DFT results

crystal, symmetry, case, theory, result
PtSeTe, "P-3m1, no. 164", -, DFT-LDA, density of states within about 0.2 eV of the Fermi level 0.366 states/eV per atom
BaAg2In2, "P4/nmm, no. 129", "(100)-oriented surface, 9.5 Å thick", DFT (r2SCAN), mean distance to the nearest neighbour 2.934 Å; shortest distance between two atoms 2.798 Å